DFT results

formula; symmetry; functional; ΔE_f [eV per atom]
Mo2SeTe3; P3m1, trigonal; rVV10; -0.3